DFT (PBEsol) run on tetragonal MgIr₄(110) surface (I4/m), slab thickness = 17.2 Å finished: workfunction = 5.22 eV
DFT (r2SCAN) run on In3AlN4 (R-3m), (11-20) surface, 8.0 Å film finished: workfunction = 4.51 eV
DFT (r2SCAN) run on Zr3Se4 (C2/m), (001) surface, 11.8 Å film finished: workfunction = 4.70 eV
r²SCAN+rVV10 run on rhombohedral SiTe (R3̄m), two-dimensional (2D) nanosheet, 2 layers thick (remark: doubtful) finished: workfunction = 3.89 eV
hybrid DFT (HSE06) run on tetragonal Ir₄Zn₅(110) surface (I4/mmm), slab thickness = 16.9 Å finished: workfunction = 5.08 eV
DFT (LDA) run on orthorhombic Ca₂Ag(110) surface (Pnma), slab thickness = 7.1 Å finished: workfunction = 3.18 eV
HSEsol run on tetragonal Ru₄FeGa₅(110) surface (P4/mmm), slab thickness = 8.4 Å (remark: doubtful) finished: workfunction = 4.85 eV
r²SCAN+D3(BJ)-ATM run on orthorhombic Sc₂Ru₃In(100) surface (Cmmm), slab thickness = 8.8 Å finished: workfunction = 4.33 eV
DFT (LDA) run on tetragonal SrHfPt(100) surface (P4/nmm), slab thickness = 4.7 Å (remark: doubtful) finished: workfunction = 1.57 eV
HISS run on LaAu4 (I4/mmm), (001) surface, 9.7 Å film finished: workfunction = 3.86 eV
TM run on hexagonal Be₂Hf(112̄0) surface (P6/mmm), slab thickness = 11.3 Å finished: workfunction = 4.38 eV
MS-B86bl run on orthorhombic Ta₅Sn(010) surface (Cmmm), slab thickness = 20.5 Å finished: workfunction = 4.84 eV
r²SCAN+SOC run on YPt2In (P21/m), (010) surface, 10.9 Å film finished: workfunction = 4.18 eV
DFT (r2SCAN) run on orthorhombic Cu₂HgSiSe₂Te₂(110) surface (Fmm2), slab thickness = 14.8 Å finished: workfunction = 5.43 eV
hybrid DFT (HSE06) run on orthorhombic Ag₂AsS₃(010) surface (Imm2), slab thickness = 5.7 Å finished: workfunction = 5.53 eV
BEEF-vdW run on PdFeOTe (P4/nmm), (101) surface, 3.5 Å film (remark: doubtful: the cells may differ in a second way, such as a distortion that only some of them made, so their differences needn't come from the stated change) finished: workfunction = 5.00 eV
HISS run on rhombohedral Fe₃Ni(0001) surface (R3̄m), slab thickness = 4.8 Å finished: workfunction = 3.99 eV
hybrid DFT (HSE06) run on La₃RuIn, slab cut parallel to the (101̄0) plane, ≈13-Å-thick layer with the outermost La substituted by Y, indices in the ordered crystal's lattice basis finished: workfunction = 3.09 eV
r²SCAN+SOC run on tetragonal ZrTa₄C₅(001) surface (I4/mmm), slab thickness = 11.2 Å finished: workfunction = 3.51 eV [lab value: Ta0.8Zr0.2C (alloy): work function = 4.01 eV (polycrystal, 1800 K, effective work function for A = 120 A/cm2/K2, vacuum hot-pressed, thermionic emission)]
hybrid DFT (HSE06) run on TiMo2Ga2 (P4/mbm), (100) surface, 13.3 Å film finished: workfunction = 4.19 eV
hybrid DFT (HSE06) run on Si2C (I41/amd), (110) surface, 6.9 Å film finished: workfunction = 5.11 eV
r²SCAN+SOC run on orthorhombic LaGa₂Al₄(100) surface (Cmmm), slab thickness = 10.6 Å finished: workfunction = 3.99 eV
DFT (r2SCAN) run on Sc₃Pd₂Zn, slab cut parallel to the (110) plane, thickness ≈ 9 Å, Au substituted for the outermost Pd finished: workfunction = 3.75 eV
MS1 run on orthorhombic MoCoNi₂Si₅(100) surface (Imm2), slab thickness = 7.6 Å finished: workfunction = 4.45 eV